Computed values

Nb5C6 [P63/mcm, hexagonal]
functional: PET-OMat-S (machine-learned potential)
lowest zone-center optical phonon frequency (negative if imaginary): 118.5 cm^-1

BN [Fmm2, orthorhombic], (010)-plane biaxial strain: +1.5%, cell clamped out of plane
functional: GFN1-xTB (tight binding)
lowest zone-center optical phonon frequency (negative if imaginary): 649.4 cm^-1

γ-InSe [R3m], +3% uniaxial strain along [0001], other dimensions held
functional: PET-OMat-S+D3(BJ) (machine-learned potential)
lowest zone-center optical phonon frequency (negative if imaginary): 35.18 cm^-1

B4AsPN2 [P-42m, tetragonal]
functional: PET-OMAD-S (machine-learned potential)
lowest zone-center optical phonon frequency (negative if imaginary): 273.6 cm^-1

BiScO3 [P4mm, tetragonal], pressure: 5 GPa
functional: r2SCAN
lowest zone-center optical phonon frequency (negative if imaginary): -112.8 cm^-1
average electronic part of the relative permittivity: 5.654
long-wavelength refractive index n∞ averaged over polarisation directions: 2.378
birefringence (ne − no): -0.227

MgZnTe2 [P3m1]
functional: PBEsol
lowest zone-center optical phonon frequency (negative if imaginary): 46.73 cm^-1

Pt2AuAg [Pmm2, orthorhombic]
functional: EAM (force field)
lowest zone-center optical phonon frequency (negative if imaginary): 58.00 cm^-1

LiAlPtSn [F-43m]
functional: PBEsol
lowest zone-center optical phonon frequency (negative if imaginary): 118.5 cm^-1

rhombohedral Sb [R-3m, rhombohedral], uniaxial [11-20] strain of +1.5%
functional: PBE
lowest zone-center optical phonon frequency (negative if imaginary): 94.15 cm^-1

MgZn2Se3 [P3m1, trigonal]
functional: MACE-MPA-0 (machine-learned potential)
lowest zone-center optical phonon frequency (negative if imaginary): 45.83 cm^-1

Ti2CSe2 [I4/mmm, tetragonal]
functional: rVV10
lowest zone-center optical phonon frequency (negative if imaginary): 128.7 cm^-1

KNa2AgO2 [I4mm, tetragonal]
functional: r2SCAN+D4
lowest zone-center optical phonon frequency (negative if imaginary): 89.32 cm^-1

Pr2MnN2Cl2 [I4/mmm, tetragonal]
functional: MACE-MPA-0 (machine-learned potential)
lowest zone-center optical phonon frequency (negative if imaginary): 78.64 cm^-1

Ni2HgSi [P4/mmm, tetragonal], pressure: 12 GPa
functional: PET-OMat-S (machine-learned potential)
lowest zone-center optical phonon frequency (negative if imaginary): 84.92 cm^-1

Re3Ir5 [Pmm2, orthorhombic]
functional: MACE-MPA-0 (machine-learned potential)
lowest zone-center optical phonon frequency (negative if imaginary): 78.98 cm^-1

GaS, 2D slab
functional: PW91
lowest zone-center optical phonon frequency (negative if imaginary): 68.13 cm^-1

GeCO4 [Cc]
functional: SevenNet-l3i5 (machine-learned potential)
lowest zone-center optical phonon frequency (negative if imaginary): 78.64 cm^-1

NbS2 [P-3m1, trigonal], (0001) biaxial strain, ε = +2%
functional: r2SCAN+rVV10
lowest zone-center optical phonon frequency (negative if imaginary): 179.8 cm^-1

Cs2Pb2Cl3Br3 [Pmm2]
functional: SevenNet-l3i5 (machine-learned potential)
lowest zone-center optical phonon frequency (negative if imaginary): -30.08 cm^-1

Sc4AlGaN6 [C2/m, monoclinic]
functional: PBEsol
lowest zone-center optical phonon frequency (negative if imaginary): 77.87 cm^-1
average electronic part of the relative permittivity: 9.448
long-wavelength refractive index n∞ averaged over polarisation directions: 3.074

ordered Cd0.25Hg0.25Zn0.5S [P3m1, trigonal], (0001) biaxial strain, ε = +1.2%
functional: SevenNet-0 (machine-learned potential)
lowest zone-center optical phonon frequency (negative if imaginary): 31.69 cm^-1

In4BSb5 [Cm, monoclinic]
functional: PET-OMat-S (machine-learned potential)
lowest zone-center optical phonon frequency (negative if imaginary): 33.34 cm^-1

NbSn2S6 [P-3m1, trigonal], pressure: 4 GPa
functional: rVV10
lowest zone-center optical phonon frequency (negative if imaginary): 37.03 cm^-1

ordered Ga0.6Al0.4Sb0.4As0.6 [R3m, rhombohedral]
functional: MACE-MPA-0 (machine-learned potential)
lowest zone-center optical phonon frequency (negative if imaginary): 37.68 cm^-1